Calculated properties

With SCAN+rVV10, we obtain for a neutral ruthenium monovacancy in FeRu2Nb (Fm-3m) (vs. pure elements, 32 atoms/cell) (remark: doubtful: it includes the strain energy of another functional's geometry) a defect formation energy of 2.32 eV. Calculations on a neutral fluorine monovacancy (6-fold site) in ZrKCs2OF5 (I4mm) (vs. pure elements, 30 atoms/cell) with r2SCAN yield a defect formation energy of 6.70 eV. With PBEsol, we obtain for neutral antisite lanthanum on the gallium sublattice (12-fold site) in Ga9La3Mg2 (C2/m) (vs. pure elements, 28 atoms/cell) a defect formation energy of 1.20 eV. With PBEsol, we obtain for a neutral cobalt monovacancy (13-fold site) in CuCo6Ti5 (C2/m) (vs. pure elements, 24 atoms/cell) a defect formation energy of 0.82 eV. With PET-MAD-S 1.6 (machine-learned potential), we obtain for a neutral silver monovacancy in SnAg2PdMg4 (R-3m) (vs. pure elements, 32 atoms/cell) a defect formation energy of 0.44 eV. With r2SCAN, we obtain for a neutral oxygen monovacancy (4-fold site) in Bi2RuLiO6 (P21/c) (vs. pure elements, 40 atoms/cell) (remark: not the ground state) a defect formation energy of 3.09 eV. Calculations on a neutral interstitial hydrogen atom in Zn5MgO6 (P-4m2) (vs. pure elements, 48 atoms/cell) with vdW-DF2 (remark: doubtful: it includes the strain energy of another functional's geometry) yield a defect formation energy of 2.06 eV. Calculations on a neutral Sb vacancy (site 6 of 6) in InGa7Sb8 (Pmm2) (32-atom cell, from the pure elements) with MS0 (remark: doubtful: it includes the strain energy of another functional's geometry) yield a defect formation energy of 3.08 eV. Calculations on a neutral zinc monovacancy (site 2 of 3) in Zn4Au3Ba2Ge (P-4m2) (vs. pure elements, 30 atoms/cell) with r2SCAN yield a defect formation energy of 0.58 eV. With r2SCAN+SOC, we obtain for a neutral Pt-on-Cu antisite (site 1 of 3) in PtPd4Cu3 (Pmma) (32-atom cell, from the pure elements) (remark: doubtful: it includes the strain energy of another functional's geometry) a defect formation energy of 0.09 eV. With r2SCAN, we obtain for a neutral nitrogen monovacancy (site 1 of 2) in In5N2As2Sb (Cm) (vs. pure elements, 30 atoms/cell) (remark: doubtful: it includes the strain energy of another functional's geometry) a defect formation energy of 0.97 eV. With PBEsol, we obtain for a neutral Al vacancy in La3CoAl3Sn2 (P31m) (27-atom cell, from the pure elements) a defect formation energy of 1.53 eV. With HSE06, we obtain for a neutral magnesium monovacancy (4-fold site) in Mg3Si2 (P4/mbm) (supercell size: 40 atoms, chemical potential limit: Si-rich) (remark: doubtful: it includes the strain energy of another functional's geometry) a defect formation energy of 1.19 eV. Calculations on neutral antisite cobalt on the boron sublattice (9-fold site) in Co4B3 (C2/c) (supercell size: 42 atoms, chemical potential limit: B-rich) with HSE06 (remark: doubtful: it includes the strain energy of another functional's geometry) yield a defect formation energy of 2.93 eV. Calculations on neutral antisite indium on the aluminum sublattice (site 4 of 9) in Al9InSb10 (P1) (vs. pure elements, 40 atoms/cell) with MS0 (remark: doubtful: it includes the strain energy of another functional's geometry) yield a defect formation energy of 0.35 eV. With HSE06, we obtain for a neutral tantalum monovacancy (4-fold site) in TaKO3 (C2/c) (vs. pure elements, 40 atoms/cell) (remark: doubtful: it includes the strain energy of another functional's geometry) a defect formation energy of 12.25 eV. Calculations on a neutral magnesium monovacancy (site 1 of 2) in Zn2Mg2Se3Te (Cm) (vs. pure elements, 32 atoms/cell) with HSE06 (remark: doubtful: it includes the strain energy of another functional's geometry) yield a defect formation energy of 5.17 eV. With optB88-vdW, we obtain for a neutral germanium monovacancy (site 5 of 10) in SnGe5 (P1) (supercell size: 36 atoms, chemical potential limit: Ge-rich) (remark: doubtful: it includes the strain energy of another functional's geometry) a defect formation energy of 1.09 eV. Calculations on a neutral interstitial hydrogen atom in MgYbGe (Pnma) (vs. pure elements, 24 atoms/cell) with PET-OMat-S (machine-learned potential) (remark: doubtful: it relaxed to a cell whose proportions differ from the given one's by over 8%) yield a defect formation energy of -0.47 eV. With PBEsol, we obtain for a neutral Zn-on-Ca antisite in Ca2ZnNSb (P4/mmm) (30-atom cell, from the pure elements) a defect formation energy of 2.82 eV. With PBEsol, we obtain for neutral antisite aluminum on the boron sublattice in AlGa2BAs4 (Cm) (vs. pure elements, 48 atoms/cell) a defect formation energy of -1.64 eV. With r2SCAN, we obtain for a neutral radium monovacancy in MoMgRa2O6 (Fm-3m) (vs. pure elements, 30 atoms/cell) a defect formation energy of 9.43 eV. With PBEsol, we obtain for a neutral Mo vacancy in WMoAl2 (P4mm) (32-atom cell, from the pure elements) a defect formation energy of 3.16 eV. With r2SCAN, we obtain for a neutral titanium monovacancy in Pd9Ti2Mg (P4/mmm) (vs. pure elements, 48 atoms/cell) a defect formation energy of 4.05 eV.